rutile SnO2(110) fluorinated to a coverage of 9.3 F atoms/nm², reaction SnI* + 3 F* → Sn vacancy + SnF3I(g) at a top Sn atom (originally bonded to 5 O and 1 F), 1.29 nm² surface cell by rev-vdW-DF2//r2SCAN+rVV10 (remark: not checked against measurements; sensitive to the slab's thickness) => energy change on desorption of the etch product 4.44 eV
HCO adsorbed on the Mo(321) surface precovered with 6.3 × 10^14 Br atoms/cm², surface cell area 1.11 nm² by r2SCAN+rVV10//rev-vdW-DF2 (remark: the same calculation in rev-vdW-DF2 missed its lab check on clean surfaces) => energy of formation from CH4(g), H2O(g) and H2(g) 0.91 eV, shift in adsorption energy vs. the clean surface (positive if weaker) 0.70 eV
S at a subsurface interstitial site of Si-terminated NiSi2(111), 2.0 × 10¹⁴ S atoms/cm², most stable position in the 2.58–5.16 Å depth range by rev-vdW-DF2 (remark: a whole plane shifted sideways, so it may depend on the slab's size) => lowest of the three vibrational frequencies of S (host atoms fixed) 248 cm-1, vibrational wavenumber of S in the frozen host (intermediate mode of three) 390 cm-1, ν_max(S) (highest of 3 modes, fixed host) 416 cm-1
alpha-Al2O3 in R-3c, Mo on Al's site, net spin 1 μB at charge +2 and 2 μB at charge +1 by HISS (remark: such values missed their lab check) => vertical optical emission energy, conduction band to defect, charge +2 before capture 5.55 eV, vertical optical ionization energy, electron to the conduction band, initial charge state +1 8.11 eV, Eem^vert (h⁺ capture, initial q = +1) 1.33 eV, vertical photoionization energy for hole emission from charge state +2 3.90 eV
anatase TiO2 with 1 Sc for Ti and 1 interstitial Li in 16 formula units, lowest arrangement found, stress-free, space group Pmm2, the ideal anatase cell's axes a ≤ b by LDA (remark: not checked against measurements) => cell parameter a 3.766 Å, b 3.780 Å, unit-cell dimension c 9.433 Å, unit-cell volume per formula unit (V/Z) 33.57 Å^3
amorphous indium tin zinc oxide (In:Sn:Zn = 1:1:1 in atomic ratio) with interstitial hydrogen, q = +1, hydroxyl with O–Zn = 1.93 Å and O–Sn = 1.99 Å, next O at 1.54 Å from H by r²SCAN (remark: a learned potential made the glass; this method's wavenumbers just missed their lab check) => ν_O-H (harmonic) 2945 cm-1, R_O-H 1.002 Å, QTAIM charge of H 0.64 e
Sn_Ti defect at a depth of 2.8 Å in Si/Ti-terminated C54-TiSi2(131), shortest axis a, longest axis c by RPBE on rescaled rev-vdW-DF2 geometries (remark: the same calculation in rev-vdW-DF2 missed its lab check on pure metals) => Sn-for-Ti substitution energy vs. α-Sn(s) and Ti(s) 4.17 eV, segregation energy ΔE_seg referenced to a like site 4.6 Å beneath the surface (negative values favour this site) 0.10 eV
otherwise clean GaAs(110) at ε∥ = +1.5%, reaction CH3* + H* → CH4(g) (recombinative desorption) at two bonded surface atoms (Ga-CH3 and As-H), 1.39 nm² surface cell by r2SCAN+rVV10 => Bader net atomic charge on the reacting As atom, transition state -0.57 e, Bader net atomic charge on the reacting Ga atom, transition state 0.86 e, Bader net atomic charge on the reacting H atom, transition state 0.01 e, Bader net atomic charge on the reacting C atom, transition state -0.39 e
short-circuited Ir(001)/PbZr0.5Ti0.5O3(001)/Ir(001) capacitor with a tetragonal P4mm film, 16 cation planes thick, ending in (Zr,Ti)O2 below and PbO above, ordered alloy, fcc Ir strained to fit the film, abrupt single-domain model, at the top electrode by PBEsol on r2SCAN+rVV10 geometries (remark: the same calculation in r2SCAN+rVV10 missed its lab check; a band edge is near the Fermi level in r2SCAN+rVV10, so carriers may spill into the film; includes any change in the interface's bonding) => change in electron Schottky barrier height on polarization reversal (P away from minus toward the electrode) 0.07 eV
β-Si3N4(0001) with NH2 and NH coverages of 6.0 and 6.0 nm⁻², band of the Si-N stretch of NH2 bonded to Hf and Si (the higher in wavenumber of 2 such; 3 modes per cell) at the reacting site after the step N-H* + HfBr4 → N-HfBr3* + HBr, cell area 1.5 nm² by rev-vdW-DF2 (remark: such values missed their lab check in r2SCAN+rVV10; the product may have lower forms) => intensity-weighted average harmonic wavenumber 790 cm-1
adsorbate-free Co(0001), band of the Co-S stretch of S bonded to C and three Co (mixed with the skeletal bend at S bonded to C and three Co; skeletal bend at Co bonded to 9 Co and S; the higher in wavenumber of 2 such; one mode per cell) at the reacting site after the step EtSH → SEt* + H* (EtSH dissociates at a bond to H), cell area 0.8 nm² by r2SCAN+rVV10 (remark: such values missed their lab check in r2SCAN+rVV10; the product may have lower forms) => ν̃_harm 379 cm-1, harmonic frequency with H replaced by D 355 cm-1
Mg/W co-doped tetragonal HfO2 (P42/nmc) with 6.25% Mg and 6.25% W on the cation sites, fully relaxed, single Hf28Mg2W2O64 SQS by r2SCAN+rVV10 (remark: not checked against measurements; the tetragonal cell is distorted, and is tetragonal only on average) => ⟨ε∞⟩ 4.74